the (110) Ba1 Sr1 Te2 surface (P4/mmm, #123) (17.0 Å slab) was studied in rev-vdW-DF2 (remark: doubtful: it includes the strain energy of another functional's geometry), where its surface energy per unit area equals 0.37 J/m^2.